r2SCAN+rVV10 gives RbLiMgPo₂ (I4̄m2) a formation energy of -1.02 eV/atom. r²SCAN predicts that hafnium aluminum arsenide (Hf₄AlAs) (I422) has an electrons per atom (filled shells, Hf 5d) of 3.1, a band centre from the Fermi level (filled shells, Hf 5d) of -1.69 eV, an electrons per atom (filled shells, Al 3p) of 2.4, a band centre from the Fermi level (filled shells, Al 3p) of -2.83 eV, an electrons per atom (filled shells, As 4s) of 1.4 and a band centre from the Fermi level (filled shells, As 4s) of -12.35 eV. r²SCAN gives HfNb₃C₂As₂ (P3m1) a volume of 14.7 Å³/atom. HSE predicts that SrGa2Br4 (C2/m) has a theoretical band gap of 3.09 eV. r²SCAN predicts that calcium gallium germanide (Ca₈GaGe₂) (C2/m) has an elastic constant (C44) of 25.3 GPa, an elastic constant (C55) of 13.6 GPa, an elastic constant (C66) of 27.3 GPa, an elastic constant (C15) of -5.1 GPa, an elastic constant (C25) of -3.9 GPa and an elastic constant (C35) of -0.8 GPa. r²SCAN predicts that ordered CaHf₀.₅Ti₀.₅P₂ (P2/m) has an interband ε2 (3 eV) of 9.0 and an interband ε2 (5 eV) of 10. r²SCAN predicts that intermetallic LaMg₂Au₂Sn₂ (R3̄m) has a field gradient Vzz (La) of 4.11 ×10²¹ V/m², a field gradient's asymmetry (La) of 0.00, a quadrupole coupling size (La) of 20.5 MHz, a highest NQR line (La) of 4.39 MHz, a field gradient Vzz (Mg) of 1.10 ×10²¹ V/m² and a field gradient's asymmetry (Mg) of 0.00. r2SCAN+rVV10 gives La₅AsTe₄ (I4/mmm) a unscreened plasma energy of free electrons of 3.97 eV, a least unscreened plasma energy over polarisations of 3.14 eV, a lowest plasmon of 10.42 eV, a sunlight absorbed by an opaque piece of 58 %, a daylight through a 10 nm film of 68 % and a width of hyperbolic range of 0.00 eV. r2SCAN+rVV10 gives TiAt₂Br (Amm2) a nearest neighbours (Ti–Br) of 2.54 Å and a nearest neighbours (Ti–At) of 2.82 Å. r²SCAN gives intermetallic Y₃Ni₂Sn₃ (Cmcm) a permittivity at 633 nm (ε1) of 4.3 and a permittivity at 633 nm (ε2) of 16. r²SCAN gives KNaSeO₄ (I4̄) a nearest neighbours (Se–O) of 1.65 Å, a nearest neighbours (Na–O) of 2.27 Å and a nearest neighbours (K–O) of 2.71 Å. r²SCAN predicts that Sc2RuRh (P4/mmm) has a volume of 16.4 Å³/atom. r²SCAN gives intermetallic NiPt₅Cu₄ (P4/mmm) a states at Fermi level with spin-orbit coupling of 0.75 per eV per atom and a cohesive energy with spin-orbit coupling of 4.73 eV/atom. r²SCAN gives Au2Zn2Sn (I4/mmm) a bulk modulus of 94 GPa. r²SCAN gives chromium boride (Cr₂B) (C2/m) a reflectance (450 nm) of 59 %, a reflectance (550 nm) of 59 %, a reflectance (633 nm) of 59 % and a reflectance (650 nm) of 59 %. r²SCAN predicts that intermetallic Ca₃Pt₄Cd₈ (Fm3̄m) has a states at the Fermi level of 0.45 per eV per atom.